{"formula": "TiMo3CN3", "sg": "P3m1", "xc": "vdW-DF-cx", "electronic density of states near the Fermi level (within about 0.2 eV) [states/eV per atom]": 0.310}